PET-OMat-S (machine-learned potential) run on Nb5Sn (P2/m) finished: volume = 18.8 Å³/atom
DFT (PBEsol) run on Cu2Ga2LaSc (P-3m1, No. 164), under 3 GPa finished: volume = 18.1 Å³/atom